Simulation summary

ωB97X-D3(BJ) predicts that the gas-phase oxidative addition Ru(cymene) + CH3OH → RuH(cymene)(CH3O) (cymene: p-cymene) has a charge on the ruthenium centre in the product by Hirshfeld partitioning of 0.35 e.